Calculated properties

H scission step AlH2(N(CH3)3)* → AlH(N(CH3)3)* + H* on the Al termination of RuAl(100) by harmonic transition-state theory on rev-vdW-DF2 (remark: this method missed its lab check on barriers) -> log10 of the forward rate constant in s⁻¹ at 200 °C 4.0, log10 of the forward rate constant in s⁻¹ at 300 °C 5.7, log10 of the forward rate constant in s⁻¹ at 400 °C 6.9, base-10 logarithm of the per-site reverse rate constant in s⁻¹ at 300 °C and unit coverages 10.5